Calculated properties

## AgIn3Sb2Te2 [P-4m2], Hg substituting for In (next to 2 Sb and 2 Te), 1 in 12
LDA results
calculated gap between filled and empty levels: 0.000 eV